formula; space group; case; theory; remark; result
Sr2Bi2O7; Imma; Bi vacancy (V_Bi), 4d site at (0.25, 0.25, 0.75), in equilibrium with the decomposition phases; r2SCAN with HSE06 band edges; further charges may be stable; "E_f(q = +3, EF = E_VBM) 0.91 eV; E_f(q = +2, EF = E_VBM) 2.40 eV"
BaPr2Sc2O7; P42/mnm; Zr incorporated on the Pr sublattice (Zr_Pr); r2SCAN with HSE06 band edges; 4f levels left out; "(+/0) level relative to the valence band maximum 4.78 eV; (+/0) level's depth below the conduction band minimum 0.40 eV"
Sr2WO5; Pnma; (001) surface plane, Sr termination above O; r2SCAN; -; outward relaxation of surface Sr atoms relative to the slab center -0.29 Å
SrGa2Te4; Cccm; (001) surface plane, a half layer of Sr termination above Te, from the bulk band edges; r2SCAN+rVV10; -; electron affinity χ 3.4 eV
Ba2CrO4; Pnma; (001) surface plane, Ba termination above 2 O; r2SCAN+U; -; local magnetic moment of the topmost Cr atoms 1.47 Bohr magnetons
Pd(IO3)2; Pbca; interstitial Pd; r2SCAN+rVV10 with HSE06 band edges; -; "(2+/+) level relative to the valence band maximum 0.70 eV; (2+/+) level's depth below the conduction band minimum 2.15 eV; (+/0) level relative to the valence band maximum 1.61 eV; (+/0) level's depth below the conduction band minimum 1.24 eV; (0/−) level relative to the valence band maximum 2.29 eV; (0/−) level's depth below the conduction band minimum 0.56 eV"
Ba2P2S6 (barium hexathiodiphosphate(IV)); P21/c; H in an interstitial position (H_i); r2SCAN+rVV10 with HSE06 band edges; -; "(+/−) level relative to the valence band maximum 2.26 eV; (+/−) level's depth below the conduction band minimum 2.04 eV"
BaGa2H2; P-3m1; (0001) surface plane, a half layer of Ba termination above H; r2SCAN; -; outward relaxation of surface Ba atoms relative to the slab center -0.47 Å
monoclinic hafnium dioxide; P21/c; pair made of Al incorporated on the Hf sublattice and S incorporated on the O sublattice (Al_Hf–S_O); PBE0; "the host may rearrange around Al_Hf–S_O(+5); Al_Hf–S_O(+5) may not be converged; the host may rearrange around S_O(+6); S_O(+6) may not be converged; a level of Al_Hf–S_O may be missing"; complex binding energy for Al_Hf′ + S_O^{••••••} → (Al_Hf–S_O)^{•••••} (> 0 is attractive) 3.79 eV
YIrO4; P21/c; (10-1) surface plane, 2 O termination above O; r2SCAN; -; local magnetic moment of the topmost Ir atoms 0.10 Bohr magnetons
AuGaS2; Cc; Si incorporated on the Ga sublattice (Si_Ga); r2SCAN with HSE06 band edges; -; "(−/2−) level relative to the valence band maximum 2.12 eV; (−/2−) level's depth below the conduction band minimum 0.03 eV"
Sc8CO3N3; R-3m; (10-11) surface plane, a half layer of O2N termination above 4 Sc; r2SCAN; -; "outward relaxation of surface N atoms relative to the slab center -0.28 Å; outward relaxation of surface O atoms relative to the slab center -0.35 Å"
CaCu5-type LaCu5; -; (10-11) surface plane, a half layer of Cu termination above LaCu2; r2SCAN; -; work function 3.1 eV
Zn2Sn2As3P; C2; Li incorporated on the Zn sublattice (Li_Zn), in the growth regime where the defect forms most readily; r2SCAN+rVV10 with HSE06 band edges; -; midgap formation energy 0.41 eV
C18H32MnN2O8P2; P-1; (010) surface, ending in H over H, CH (out of CH2O), 2 H (out of C2H3), H, C2H (out of C2H3), CO, HO (out of CH2O), H, P and 2 H; r2SCAN+rVV10; -; surface energy σ 0.2 J m-2
m = 8 monophosphate tungsten bronze W4O10(PO4); -; -; r2SCAN; -; magnetization M 0.0 μB per atom
Hf3O3N2; Cm; interstitial H, in the growth that favours it most; r2SCAN with HSE06 band edges; further charges may be stable; "E_f(q = +1, EF = E_VBM) -1.27 eV; E_f(q = -1, EF = E_VBM) 4.16 eV"
TaFeB; I4/mcm; random alloy; r2SCAN; -; "ΔE_mix 166.1 meV/atom; interaction parameter Ω 0.996 eV per shared site; total spin moment per atom 0.73 μB per atom; density 11.82 g/cm^3; unit-cell volume increase over the Vegard value 3.3 %"
Ag2InGaS4; I-4; Ag vacancy (V_Ag), Wyckoff site 2c, atomic coordinates 0, 0.5, 0.25; DD-RSH-CAM; further charges may be stable; "(+/−) level relative to the valence band maximum 0.29 eV; (+/−) level's depth below the conduction band minimum 2.06 eV"
HfSnS3; Pnma; Nb incorporated on the Hf sublattice (Nb_Hf); r2SCAN+rVV10 with HSE06 band edges; -; "ZPL energy for hole capture by the 0 charge state 0.84 eV; relaxation energy E_rel (hole capture, initial charge 0) 0.27 eV; average vibrational quantum for hole capture by a center of charge 0 30 meV; lower limit of the Huang-Rhys parameter for hole capture at q = 0 9.0; crossing-point barrier for nonradiative multiphonon hole capture by the center in charge state 0 0.29 eV; luminescence band maximum for radiative capture of a hole by the defect with charge 0 0.56 eV"
Y6WO12; R-3; O vacancy (V_O), on the 18f position with (x, y, z) = (0.03, 0.22, 0.4); r2SCAN with HSE06 band edges; further charges may be stable; emission bandwidth at 300 K for hole capture by a center of charge +1 0.66 eV
MgCd2ZnTe4; I-4; Cd vacancy (V_Cd), 2c site (0, 0.5, 0.25), most favorable growth conditions for this defect; r2SCAN+rVV10 with HSE06 band edges; further charges may be stable; "E_f(q = +2, EF = E_VBM) 1.72 eV; E_f(q = 0, EF = E_VBM) 2.17 eV; E_f(q = -1, EF = E_VBM) 2.38 eV; E_f(q = -2, EF = E_VBM) 3.30 eV"
α-aluminium oxide; -; pair made of Hf incorporated on the Al sublattice and N incorporated on the O sublattice (Hf_Al–N_O); r2SCAN; -; metastable (3+/2+) level relative to the valence band maximum -0.36 eV
spinel titanium(IV) sulfide; -; neutral S vacancy (V_S), under sulfur-rich conditions; r2SCAN; -; energy of formation 1.3 eV